DFT results

We ran TASK on an O vacancy with 2 N replacing 2 neighboring O near the a-SiO2/a-InGaZnO4 interface (model 2) (1.2 Å into the amorphous InGaZnO4 from interface 1) (remark: one site in one model; shallow levels aren't counted; includes a wider rearrangement of the stack) and found that its thermodynamically stable charge state with E_F at the valence band maximum of amorphous InGaZnO4 is 1 e and its thermodynamically stable charge state for E_F at the a-InGaZnO4 CBM is 0.00 e.